DFT results

Q: What does PET-OMat-S (machine-learned potential) give for MnGeO4 (Cmmm) (+2% biaxial strain in the (001) plane)?
A: The mean atomic volume is 10 A^3/atom.

Task: estimate the DFT (PBEsol) result for La$_{3}$Ir$_{8}$Ag (No. 160) (+1.5% biaxial strain parallel to (0001)).
Answer: mean atomic volume 19 A^3/atom

Task: estimate the PET-OMAD-S+D3(BJ) (machine-learned potential) result for MgZrTa$_{2}$O$_{8}$ (No. 8) (+3% biaxial strain parallel to (001)).
Answer: mean atomic volume 13 A^3/atom

Q: What does SCAN give for spinel magnesium indate?
A: The mean atomic volume is 13 A^3/atom.